Compound & Space group & Case & Functional & Result \\
\hline
HfNi₄Cd & F-43m & - & GGA-PBEsol & ν_VRH 0.303; speed of sound (longitudinal, polycrystalline) 5.209 km/s; transverse acoustic velocity v_T in polycrystalline form 2.768 km/s; Θ_D (elastic) 391.8 K \\
Sn₃Ga & Pm-3m & at the lattice parameters of Cu₃Ga & r²SCAN & ν_VRH 0.460 \\